With HSE06, we obtain for an Al–Nb defect pair (Al_Sn–Nb_Sn) in rutile tin(IV) oxide (space group P42/mnm, no. 136) (charge +1, spin 1/2, about Cs symmetry, nucleus: Sn with 6 O at 2.01 to 2.22 Å, 2.22 Å from the atom with the most spin) (remark: the isotropic part lacks core polarization) an isotropic ¹¹⁹Sn hyperfine coupling constant A_iso of 91.8 MHz and an anisotropic ¹¹⁹Sn hyperfine coupling constant b (A∥ = a + 2b) of 4.72 MHz.